First-principles data

* amorphous In-Zn oxide (In:Zn = 1:1), Zn atom (bonded to 4 O; 2.62 Å from the defect) at an O vacancy with one H 2.0 Å away (charge -1; as H on metal; the missing O was bonded to 3 In and 1 Zn; the metals nearest to the vacant site are Zn at 1.5 Å, In at 2.0 Å, In at 2.3 Å, In at 2.8 Å and In at 3.0 Å): DFT (r2SCAN) (remark: not checked against measurements; a learned potential made the glass; it may ionize in a larger cell; metals trap two of the electrons, and in HSE06 such forms are almost never as stable as charge +1; without the cell's charged background, about 0.2 eV higher per unit of positive charge; with the core hole its sign may differ) Zn 1s binding energy shift in the initial-state approximation, relative to the Zn mean in the pristine film 0.06 eV, initial-state chemical shift of the Zn 1s XPS binding energy from the same atom's defect-free value -0.01 eV
* amorphous Ga-Zn mixed oxide with a molar Ga-to-Zn ratio of 1:2, Zn atom (bonded to 4 O; 3.45 Å from the defect) at an O vacancy holding one H (charge +1; as H on metal; the missing O was bonded to 1 Ga and 3 Zn; nearest metals Ga at 1.8 Å, Zn at 2.3 Å, Zn at 2.4 Å, Zn at 2.5 Å and Zn at 3.6 Å): DFT (r2SCAN) (remark: not checked against measurements; a learned potential made the glass; without the cell's charged background, about 0.2 eV higher per unit of positive charge; with the core hole its sign may differ) Zn 1s binding energy shift in the initial-state approximation, relative to the Zn mean in the pristine film 0.27 eV, initial-state chemical shift of the Zn 1s XPS binding energy from the same atom's defect-free value -0.03 eV